Within HSE06, NbCaO$_4$ (space group P2$_1$/c, No. 14) is found to have a cell volume per atom of 13.7 A^3/atom.
monoclinic Al$_{13}$Co$_4$ (space group C2/m, No. 12) was studied in r2SCAN, where its transport spin polarization (negative if minority spins dominate) equals 0.00 %, its smallest principal plasma frequency equals 1.91 eV, its free-carrier plasma frequency along the direction where it is highest equals 2.62 eV, its electron mean free path–resistivity product λρ_0 equals 31.0 10⁻¹⁶ Ω m², its resistivity times electron mean free path along the axis where the product is smallest equals 25.6 10⁻¹⁶ Ω m² and its ρλ figure of merit along the least favorable axis equals 39.3 10⁻¹⁶ Ω m².
Within r2SCAN, Bi$_3$LaTe$_6$ (10-17) (space group R3m, No. 160) (remark: may be polar) is found to have a surface formation energy of 0.39 J/m².
Within r2SCAN, Nb$_{12}$FeBi$_3$O$_{36}$ (space group P1, No. 1) (remark: the magnetic order is undecided) is found to have a net magnetic moment μ of 0.10 μB/atom.
Within r²SCANh, ordered CdGa$_{0.875}$Al$_{0.125}$PS (space group P1, No. 1) is found to have a calculated energy gap including spin-orbit interaction of 2.32 eV, a density ρ of 4.45 g/cc and an E$_{hull}$ (compound itself excluded from the hull) of 38 meV atom⁻¹.
LaGeI (space group P-3m1, No. 164) (element: I) was studied in r²SCAN+rVV10, where its I EFG V$_{zz}$ equals 0.75 10²¹ V/m², its EFG asymmetry parameter η at I equals 0.00, its C$_Q$(¹²⁷I) equals 12.6 MHz and its frequency of the upper ¹²⁷I NQR line equals 3.80 MHz.
The (010) surface of InAl2N3 (space group Cmc21) was studied in r2SCAN, where its ionisation energy equals 5.54 eV.
The (010) surface of LaPd (space group Cmcm) was studied in RPBE, where its ΔE_H (RPBE) equals -0.334 eV, its CO adsorption energy using the revised PBE functional of Hammer, Hansen and Nørskov equals -0.98 eV and its RPBE adsorption energy difference ΔE_H − ΔE_CO equals 0.64 eV.
Within r2SCAN, Sc6Ni16Si7 (space group Fm-3m) is found to have a shear modulus of elasticity of 92 GPa and an E-modulus of 235 GPa.
Bi$_2$Rb$_3$I$_6$Br$_3$ (11-1) (space group P2$_1$/c, No. 14) was studied in r²SCAN+rVV10, where its surface formation energy equals 0.20 J/m².
ZnPd$_2$Y$_6$ (space group Immm, No. 71) was studied in PBEsol, where its enthalpy of formation equals -0.48 eV/atom.
Within r²SCAN+U+rVV10, Mg$_4$NiO$_6$H$_2$ (space group P-3m1, No. 164) is found to have a density ρ of 3.73 g/cc and an E$_{hull}$ (compound itself excluded from the hull) of 24 meV atom⁻¹.